NH3 adsorbed on Cl-precovered Rh(111) with 4.0 Cl atoms per nm², 1.01 nm² cell by r2SCAN+rVV10//rev-vdW-DF2 (remark: the same calculation in rev-vdW-DF2 missed its lab check on clean surfaces; the slab's lower magnetic state isn't used) -> adsorption energy (negative values indicate binding) -1.36 eV, adsorption energy difference from the bare surface (positive if weaker) -0.10 eV
LuPdIn (P-62m, #189) by RPBE (remark: not checked against measurements) -> total EPC strength λ 0.532, transport electron-phonon coupling constant λtr along a 0.522, transport electron-phonon coupling constant λtr along c 0.596, ωln (log-averaged phonon frequency) 8.53 meV
bulk tetragonal (P42/nmc) Hf0.5Zr0.5O2, ordered alloy, clamped to the polar phase's lattice in its (100) plane, pseudocubic indices, fourfold axis in the plane along the polar phase's long axis by LDA on r2SCAN+rVV10 geometries (remark: not checked against measurements) -> computed electronic band gap 4.2 eV
antipolar Pbca ZrO2 co-doped with 6.25% La and 6.25% Y on the cation sublattice and charge-compensated by 3.12% vacancies on the O sublattice, stress-free, one quasi-random Zr28La2Y2O62 cell by r2SCAN+rVV10 (remark: not checked against measurements; the polar phase is strongly distorted) -> energy referenced to the polar Pca21 structure 1.1 meV per formula unit
CH3CH(CH3)NCCH2 on Al/Ni-terminated NiAl(110) by rev-vdW-DF2 (remark: this method missed its lab check) -> adsorption energy (negative values indicate binding) -1.86 eV, energy of formation from CH4(g), NH3(g) and H2(g) 4.30 eV
initially bare RuAl(110), after adsorbing 1.0 N per nm², removal of one surface atom as Ru(g), 1.00 nm² cell by rev-vdW-DF2//r2SCAN+rVV10 (remark: not checked against measurements; an upper bound; r2SCAN+rVV10's magnetism here may be an artefact) -> removal energy at the easiest site found, with any ligands taken from the surface 8.52 eV
tantalum nitride (TaN) (P-6m2, #187), unsupported 0.51-nm-thick nanosheet with (10-10) faces, made, 4 atomic layers, unlike faces with the top one Ta-terminated by RPBE on rescaled r2SCAN geometries (remark: this method missed its lab check on elements' work functions) -> electron work function W, mean of the top and bottom sides 5.34 eV
O3 adsorbed on Ru(0001) precovered with 1.9 (EtCp) per nm², 1.59 nm² cell by rev-vdW-DF2 (remark: this method missed its lab check on clean surfaces; includes a transfer of charge that depends on the cell, and is probably overstated; an adsorbed state may be short-lived; only a state on top of the layer, and a chemisorbed one may have been missed; it may split as it lands) -> adsorption energy (negative values indicate binding) -1.10 eV
the gas-phase dissociative ionization e⁻ + PtO → Pt + O⁺ + 2 e⁻ by CCSD(T)//ωB97X-D3(BJ) (remark: not checked against measurements; some of this molecule's thresholds have a large triples correction; includes a large, rough spin-orbit shift; a ground state's spin is unsure) -> thermodynamic threshold energy at 0 K 17.54 eV
c-silicon, defect pair of oxygen in an interstitial position and a substitutional zinc dopant (O_{i}–Zn_{Si}), charge -1, spin 1/2, about Cs symmetry, nucleus: O with 2 Si at 1.63 Å, part of the defect, 1.63 Å from the atom with the most spin by HSE06 -> local p-channel spin population (PAW-sphere projection) 0.030 electrons
Co2Si-type Pd2Sn, r2SCAN structure, axes b < a < c by HSE06 -> specific Sharvin conductance, (111) plane 0.555 ×10¹⁵ S/m²
beta-silicon nitride, defect pair of oxygen in an interstitial position and a silicon vacancy defect (O_{i}–Vac_{Si}), charge +3, spin 1/2, about C1 symmetry, nucleus: N with 1 N at 1.36 Å and 2 Si at 1.77 to 1.83 Å, 1.36 Å from the atom with the most spin by HSE06 -> smallest-magnitude principal value of the ¹⁴N hyperfine tensor -2.94 MHz, principal component of A(¹⁴N) with the second-largest magnitude -3.41 MHz, A(¹⁴N) principal value (largest in magnitude) 15.8 MHz, core-polarization correction to the ¹⁴N Fermi-contact hyperfine coupling -5.21 MHz
L12 Pt3Ag, r2SCAN structure by LAK + Boltzmann transport with a constant mean free path (remark: not checked against measurements) -> orbital MR (B ⊥ I, Bλ = 100 T nm, three-axis average) 2.4 %, orbital MR (B ⊥ I, Bλ = 1000 T nm, three-axis average) 53 %, three-axis-averaged longitudinal orbital magnetoresistance at Bλ = 100 T·nm 1.0 %, three-axis-averaged longitudinal orbital magnetoresistance at Bλ = 1000 T·nm 19 %
CH3NCH* dissociation to CH2NCH* + H* at the (111) surface of iridium by optB88-vdW//rev-vdW-DF2 (remark: not checked against measurements) -> ΔEr (each adsorbed species calculated separately) 0.26 eV
antipolar Pbca-Hf0.5Zr0.5O2 with 3.12% of the host cations replaced by magnesium and 1.56% of the oxygen sites left vacant to compensate, clamped to the polar phase's (111) plane at -3% biaxial strain, in its own lowest orientation, one quasi-random Zr16Hf15MgO63 cell by LDA (remark: not checked against measurements) -> shortest lattice parameter of the pseudocubic cell 4.925 Å, middle pseudocubic lattice parameter 4.981 Å, longest edge of the pseudocubic cell 5.128 Å
gas-phase dissociative ionization e⁻ + HfCp(NMe2)3 → Hf(NMe2)3⁺ + Cp + 2 e⁻ by r2SCAN-D4//ωB97X-D3(BJ) (remark: not checked against measurements) -> thermodynamic threshold energy at 0 K 9.37 eV